HSE06 run on MgO, Au_Mg, charge +1, spin 1, about Oh symmetry, nucleus: Au with 6 O at 2.17 Å, part of the defect and with the most spin (remark: transition-metal guests' couplings missed their lab check; the orbital term is left out, and may be large) finished: smallest-magnitude principal value of the ¹⁹⁷Au hyperfine tensor = -157 MHz, A(¹⁹⁷Au) principal value (second largest in magnitude) = -157 MHz, largest-magnitude principal value of the ¹⁹⁷Au hyperfine tensor = -157 MHz, core-polarisation part of the ¹⁹⁷Au Fermi-contact coupling = -85.8 MHz
r²SCAN run on amorphous Ga-Zn oxide (Ga:Zn = 2:1), O atom (bonded to 3 Ga; 2.79 Å from the defect) (the higher in coupling of 2 such) at an O vacancy with two H 3.4 and 5.8 Å away (charge +2; as one H on metal and a hydroxyl; the missing O was bonded to 2 Ga and 1 Zn; the metals nearest to the vacant site are Ga at 1.7 Å, Ga at 2.0 Å, Zn at 2.2 Å, Ga at 3.3 Å and Zn at 3.4 Å) (remark: such values missed their lab check; a learned potential made the glass; includes a lasting rearrangement of the glass) finished: electric quadrupole coupling constant C_Q of the O-17 nucleus = 6.43 MHz, asymmetry parameter of the nuclear quadrupole interaction = 0.07
ωB97M-V//ωB97X-D3(BJ) run on gas-phase ion-pair formation e⁻ + Cu(acac)(PMe3) → Cu(acac)⁻ + PMe3⁺ + e⁻, acac: acetylacetonato (remark: not checked against measurements) finished: 0 K thermochemical threshold energy = 9.23 eV
LDA run on wurtzite AlN with Mg on 8.33% of the cation sites and Zr on 8.33% of the cation sites, (0001) film at -1% biaxial strain, one quasi-random Al40Mg4Zr4N48 cell, uniform polarization reversal through the layered hexagonal structure (remark: not checked against measurements) finished: polarization switching barrier = 365.4 meV per formula unit, energy of the switched state referenced to the as-built state, dopants staying on the same sites = 4.6 meV per formula unit, ferroelectric polarization Ps along c, half of the total reversal 2P_s = 130.0 μC/cm2
rev-vdW-DF2//r2SCAN+rVV10 run on hydroxylated (0001) slab of hexagonal La2O3 bearing 10.0 OH per square nanometer of surface, reaction O-H* + WF6 → O-WF5* + HF (first ligand exchange), 1.20 nm² cell (remark: r2SCAN+rVV10 missed its lab check on barriers; a higher saddle may lie on the way; a more strongly bound state lies off this path; other bonds change too) finished: activation barrier from the adsorbed state = 0.92 eV
r²SCAN run on polar Pca2₁ phase of Hf0.5Zr0.5O2 doped with N on 3.12% of anion sites and compensated by vacancies on 1.56% of O sites, (001) film at -2% biaxial strain, one quasi-random Hf16Zr16O61N2 cell (remark: not checked against measurements) finished: mean strain-clamped static permittivity, electronic plus ionic = 21.8, out-of-plane static dielectric constant at fixed strain = 23.8, orientationally averaged ε∞ = 4.96, static k value along the long a-axis at fixed strain = 19.2, clamped static relative permittivity along b = 22.3, static dielectric constant along the polar c axis at fixed strain = 23.8
HSE06 run on monoclinic HfO2 (space group P21/c), Ti_Hf–S_O pair, charge -1, spin 1/2, on the O site with 3 Hf at a mean 2.08 Å, about C1 symmetry, nucleus: Ti with 5 O at 1.91 to 2.20 Å and 1 S at 2.31 Å, part of the defect and with the most spin (remark: transition-metal guests' couplings missed their lab check; much of the isotropic part may be the PAW potential's error; the orbital term is left out, and may be large) finished: ⁴⁷Ti Fermi contact term a_iso = 34.9 MHz
HSE06 on r2SCAN geometries run on amorphous oxide of In and Zn in the atomic ratio 1:1, Zn atom (bonded to 6 O; to 5 O without the defect; 3.63 Å from the defect) at an O vacancy with one H 3.4 Å away (charge -1; as H on metal; the missing O was bonded to 3 In and 1 Zn; the metals nearest to the vacant site are Zn at 1.6 Å, In at 1.9 Å, In at 1.9 Å, In at 2.8 Å and In at 3.4 Å) (remark: such values missed their lab check; a learned potential made the glass; it may ionize in a larger cell; metals trap two of the electrons, and in HSE06 such forms are almost never as stable as charge +1) finished: ⁶⁷Zn NQCC (C_Q) = 24.0 MHz
r2SCAN-D4//ωB97X-D3(BJ) run on gas-phase proton-transfer reaction SiCl2I2 + HI → SiClI3 + HCl (remark: the same calculation in ωB97M-V missed its lab check on activation energies) finished: enthalpy of activation at 298 K (singlet pathway, from separated reactants) = 155.2 kJ/mol
r2SCAN ΔSCF on r2SCAN+rVV10 geometries run on clean TiN(100) surface, surface N atom (bonded to 5 Ti, and to C of the adsorbate; 0.3 Å below the adsorbate-free surface's top heavy atom) beside reacted CF (split into C (on N and Ti) and F (on Ti)), coverage 0.86 per nm² (remark: its lab check passed, but had no case like this; other products may be lower) finished: N 1s core-level binding energy relative to EF (calibrated against one experimental peak) = 398.54 eV, N 1s relative binding energy (substrate line set to zero) = 1.32 eV, ΔBE_initial(N 1s) vs. substrate peak = 0.96 eV, relaxation contribution to the N 1s chemical shift with respect to the substrate peak = 0.36 eV
r2SCAN ΔSCF on HSE06 geometries run on amorphous SiO2 on amorphous InGaZnO4, O atom (bonded to 2 Ga at 1.85 to 1.86 Å and 1 In at 2.20 Å; 2.5 Å from the defect's centre; 2.4 Å into the amorphous InGaZnO4 from the interface) at an O vacancy with 2 N in place of 2 O beside it (charge +2; 1.1 Å into the amorphous InGaZnO4 from the interface) in a stack (remark: atoms' shifts narrowly missed their lab check; one small model of the interface; includes a wider rearrangement of the stack; an unsure alignment) finished: O 1s BE shift vs. the same atom without the defect = 0.69 eV
rev-vdW-DF2 run on CH3CCHC(CH3)O on the Al/Ru-terminated (110) surface of RuAl finished: shortest C–Ru bond length between adsorbate and surface = 2.06 Å, shortest O–Al bond length between adsorbate and surface = 1.85 Å, shortest O–Ru bond length between adsorbate and surface = 2.33 Å, longest C–C bond in the adsorbed species = 1.54 Å, d_C–O of the adsorbed species = 1.37 Å
rev-vdW-DF2 with HSE06 band edges run on ordered AlSb0.125As0.875 (space group F-43m), Cl_i, an ordered alloy, with the pure elements as reservoirs (remark: a lower state may be missing; not checked against measurements) finished: defect formation enthalpy with the Fermi energy at midgap = 0.74 eV, ground-state defect charge for EF − EV = Eg/2 = -1 e
r2SCAN ΔSCF run on amorphous HfO2 sandwiched between TiN(001) electrodes, N atom (bonded to 6 Ti at 1.97 to 2.46 Å; 2.1 Å from the defect's centre; 4.0 Å into the electrode from the electrode's other outer plane) at interstitial O (3.2 Å into the electrode from the electrode's outer plane) in a stack (remark: atoms' shifts narrowly missed their lab check; one small model of the interface; the stack has a lower, rebuilt form) finished: N 1s BE shift vs. the same atom without the defect = -0.78 eV
HSE06 run on ordered Mg0.5Zn0.5Se (space group P-4m2), Er_Mg, an ordered alloy (remark: this method missed its lab check) finished: highest thermodynamically stable charge state = 1 e, lowest stable charge state q = 0.00 e
r²SCAN run on Ga2O3 (space group R-3c), corundum-type structure, in shear on (0001) along [1-100], other stresses relaxed finished: shear stress (true) at 1.4% applied shear strain = 1.20 GPa, shear stress (true) at 3.5% applied shear strain = 2.89 GPa, shear stress (true) at 7% applied shear strain = 5.47 GPa, shear stress (true) at 10.5% applied shear strain = 7.62 GPa, shear stress (true) at 14% applied shear strain = 9.04 GPa, shear stress (true) at 14.9% applied shear strain = 9.21 GPa
r2SCAN+rVV10 run on Sc adatom on free-standing monolayer 2H-MoTe2 (remark: the same atoms are lower as another defect; not checked against measurements) finished: binding energy of the free neutral atom to the sheet (positive if bound) = 1.87 eV
B3LYP-D4/C-PCM run on the third intermediate in the aqueous cleavage of the Si-N bond of SiF3-NHSiH3 (a cluster model of silicon nitride) by OH⁻, 6 further explicit waters, etchant at 1 mol/L, associative path; at this point: adduct finished: length of the Si–N bond to the leaving group = 2.009 Å
r2SCAN with a full core hole run on amorphous In-Ga-Zn-O (In:Ga:Zn = 2:1:1), O atom (neighbours In at 2.01 Å (which has 4 O), In at 2.11 Å (6 O), In at 2.13 Å (6 O)), defect-free, quenched sample 7, 1 eV broadening, energy scale calibrated to ZnO's measured peak (remark: not checked against measurements; a learned potential made the glass) finished: O K-edge absorption intensity at the top of peak 1 of 3 (as a cross section) = 1.00 Mb, maximum cross-section σ_max of O K-edge absorption peak 2 of 3 = 0.60 Mb, absolute height of the 3rd of 3 oxygen K-edge absorption peaks = 0.80 Mb
PBEsol run on phosphorus at the coincidence-lattice interface between the (111) face of Rh and the (001) face of TiN, one solute atom per 1.00 nm², matched at 16:11 surface cells, rotated by 4.3°, TiN strained by 2.4% and -0.8% (remark: not checked against measurements; an idealized interface, with no sites tried inside the TiN) finished: minimum segregation energy over all sites, relative to a substitutional site in bulk Rh (negative if bound) = -1.15 eV
rev-vdW-DF2 run on the reaction CH3OH* → CH3* + OH* on Mo(110) precovered with 10.7 O per nm², 1.12 nm² cell (remark: this method missed its lab check on clean surfaces' barriers; the layer has a lower arrangement that the search missed) finished: intrinsic activation energy of the surface step, from the adsorbed reactant = 1.34 eV, Ea,rev (from separately adsorbed products) = 2.71 eV, saddle-point energy with respect to the gaseous reactant = 0.31 eV, change in transition-state energy from the clean surface, with both energies relative to the gas = 0.12 eV
LC-ωPBE-D3(BJ)/SMD//B3LYP-D4 run on oxidative attack of H2O2 on the Cd–S bond of the Cd(OH)(H2O)2–SH cluster model of CdS in water, 3 further explicit waters, etchant at 1 mol/L, an alternative to the lowest path found, multistep oxidation (remark: this method missed its lab check; a structure keeps a stray imaginary mode; the metal has fewer neighbors than in many solids, so may react far more easily than its film; the metal may hold too few waters; ωB97M-V's barriers on metals are below measured ones) finished: maximum Gibbs energy rise from the reactants or any minimum to a later transition state at 25 °C = 160.3 kJ/mol
DD-RSH-CAM run on bromellite (BeO), C_i (remark: a lower state may be missing; the host's gap may be too wide; this method missed its lab check) finished: (+4/+2) thermodynamic transition level above the valence band edge = 3.38 eV, (+4/+2) thermodynamic transition level below the conduction band edge = 8.28 eV, (+2/+1) thermodynamic transition level above the valence band edge = 4.99 eV, (+2/+1) thermodynamic transition level below the conduction band edge = 6.67 eV, (-1/-2) thermodynamic transition level above the valence band edge = 8.02 eV, (-1/-2) thermodynamic transition level below the conduction band edge = 3.64 eV
DD-PBE0 on HSE06 geometries run on corundum (Al2O3), Os_Al, charge +2, spin 3/2, about C3 symmetry, nucleus: Al with 6 O at 1.84 to 1.98 Å, 3.52 Å from the atom with the most spin, mean of 3 alike finished: site spin magnetisation (Voronoi-cell integration) = 0.003 electrons
RPBE on r2SCAN geometries run on MoC (space group P-6m2), Pt solute, rich limits set by the pure elements or spontaneous vacancies, ignoring other compounds (remark: the same calculation in r2SCAN missed its lab check) finished: equilibrium activation energy Q for diffusion via Mo vacancies in the Mo-rich limit, measured from its lowest-energy site = 8.11 eV, equilibrium activation energy Q for diffusion via Mo vacancies in the C-rich limit, measured from its lowest-energy site = 7.74 eV
r2SCAN+rVV10 run on (101) face of α-cristobalite (SiO2) bearing 4.9 single silanols (≡Si–OH) per square nanometre, reaction O-H* + BCl3 + H2O → O-BCl2* + HCl + H2O (first ligand exchange), 1.63 nm² cell finished: equilibrium length of the product's newly created B-O bond = 1.33 Å
harmonic transition-state theory on optB88-vdW//rev-vdW-DF2 run on the reaction Hf(MeCp)2* + H* → Hf(MeCp)* + MeCpH* on Si-terminated HfSi(210) (axes b < c < a), MeCpH: 1-methylcyclopentadiene (remark: the same calculation in rev-vdW-DF2 missed its lab check on barriers; only an estimate, as no saddle converged) finished: log10(k_rev/s⁻¹) at 300 °C, per site at unit coverages = 12.2
HISS run on AlN, N_i, net spin 1 μB at charge -2 and 0 μB at charge -3 (remark: one charge is never the lowest (negative U); such values missed their lab check) finished: vertical excitation energy from the defect level to the CBM, initial charge state -3 = 3.52 eV, vertical luminescence energy for valence-band hole capture, initial defect charge -3 = 3.10 eV, vertical photoionization energy for hole emission from charge state -2 = 6.61 eV
r2SCAN+rVV10 run on wurtzite-type Al0.67Sc0.33N(0001) capacitor with Ti-terminated TiN(111) electrodes at zero bias, 8 cation planes thick, ordered alloy with zigzag chains of the rarer cation, rock-salt TiN strained to fit the film, abrupt single-domain model, polarized from bottom to top, with one N vacancy in the layer of cation plane 5 from the bottom, one per 55 Å², neutral cell, planes counted from the interface that the polarization points away from (remark: not checked against measurements; the electrode is strained by up to 5.6%) finished: polar cation–anion offset (out of plane, cation plane no. 1) = 0.59 Å, polar cation–anion offset (out of plane, cation plane no. 2) = 0.47 Å, polar cation–anion offset (out of plane, cation plane no. 3) = 0.47 Å, polar cation–anion offset (out of plane, cation plane no. 4) = 0.48 Å, polar cation–anion offset (out of plane, cation plane no. 5) = 0.54 Å, polar cation–anion offset (out of plane, cation plane no. 6) = 0.58 Å
TASK on r2SCAN+rVV10 geometries run on a shorted capacitor of polar (Pca21) Hf0.5Zr0.5O2 (001) between C-ended TaC(111) electrodes, 8 cation planes thick, ordered alloy, rock-salt TaC strained to fit the film, single domain, polarization counted from cubic fluorite (remark: the same calculation in HSE06 missed its lab check; an electrode reconstructed; an interface reacted) finished: hole injection barrier at the electrode to which the polarization points = 2.35 eV
rev-vdW-DF2 run on the reaction COOH* → CO2* + H* on Si-terminated ZrSi2(021) (axes c < a < b) (remark: not checked against measurements) finished: reaction energy relative to isolated adsorbed species, without coadsorbate interactions = -0.27 eV
r2SCAN on HSE06 geometries run on GaN, N_i–Fe_Ga pair, charge -1, spin 3/2, about Cs symmetry, nucleus: Ga with 4 N at 1.89 to 1.96 Å, 3.19 Å from the atom with the most spin, mean of 2 alike finished: nuclear quadrupole coupling constant (NQCC) of gallium-69 = -13.8 MHz, site spin magnetisation (Voronoi-cell integration) = 0.007 electrons